First-principles data

The (110) surface of VCo2Ga3 (space group P4/mmm) (7.9 Å film) was studied in r²SCAN, where its γ$_{surf}$ equals 1.73 J/m^2.

Within r²SCAN, the (010) surface of LaYNiCu (space group Amm2) (5.6 Å film) is found to have a γ$_{surf}$ of 1.18 J/m^2.

Within vdW-DF-cx, the (110) surface of AuAgCuIn3 (space group C2/m) (4.7 Å film) (remark: doubtful: it includes the strain energy of another functional's geometry) is found to have a γ$_{surf}$ of 0.92 J/m^2.

tetragonal Cd5 S1 Se4(100) (space group No. 119) (8.5 Å slab) was studied in Stillinger-Weber (force field), where its γ$_{surf}$ equals 0.80 J/m^2.

Within PBEsol, the (101) surface of HfMnAu4 (space group P4/mmm) (9.6 Å film) is found to have a γ$_{surf}$ of 1.85 J/m^2.

tetragonal Au1 Hf4 Ir1(110) (space group No. 123) (6.8 Å slab) was studied in r²SCAN, where its γ$_{surf}$ equals 1.97 J/m^2.

Within r²SCAN+SOC, the (100) surface of BaMgAuGa2 (space group Imm2) (8.9 Å film) is found to have a γ$_{surf}$ of 0.89 J/m^2.

cubic H6 Ir1 K2 Na1(110) (space group No. 225) (5.7 Å slab) was studied in HSE06, where its γ$_{surf}$ equals 0.42 J/m^2.

cubic Ag1 In1 Pt1 Sc1(110) (space group No. 216) (11.6 Å slab) was studied in PBEsol, where its γ$_{surf}$ equals 1.23 J/m^2.

Within r²SCAN+SOC, tetragonal Al2 Pt5 Y1(100) (space group No. 139) (10.2 Å slab) (remark: doubtful: it includes the strain energy of another functional's geometry) is found to have a γ$_{surf}$ of 1.83 J/m^2.

The (100) surface of CaRhGa3 (space group I4mm) (6.3 Å film) was studied in PET-OMat-S (machine-learned potential), where its γ$_{surf}$ equals 0.81 J/m^2.

Within r²SCAN, the (11-20) surface of NiCu5 (space group P-3m1) (3.8 Å film) is found to have a γ$_{surf}$ of 1.95 J/m^2.

tetragonal Pd2 Ti3(110) (space group No. 123) (8.0 Å slab) was studied in MACE-MPA-0 (machine-learned potential), where its γ$_{surf}$ equals 1.67 J/m^2.

Within r²SCAN, monoclinic Cd1 In1 Li1 Se3(010) (space group No. 8) (4.2 Å slab) is found to have a γ$_{surf}$ of 0.34 J/m^2.

Within r²SCAN, tetragonal Hg1 Ti1(110) (space group No. 123) (12.7 Å slab) is found to have a γ$_{surf}$ of 1.34 J/m^2.

Within r²SCAN, GdAlO$_3$ perovskite(100) (5.3 Å slab) is found to have a γ$_{surf}$ of 1.54 J/m^2.